DFT results

## cubic thallium manganese trichloride
GGA-PBEsol results
magnetization M: 0.00 μ_B/atom